Simulation summary

Crystal	Space group	System	Theory	Density of states N(E) averaged over approximately EF ± 0.2 eV [states/eV per atom]	Energy difference ΔE with respect to the unstrained lattice [meV atom⁻¹]	Direction-averaged in-plane stress σip (positive for tension) [GPa]
monoclinic Sn4SiGe3	Cm	+3% (001) biaxial strain, out-of-plane dimension fixed	DFT (PBEsol)	0.124	17.72	3.296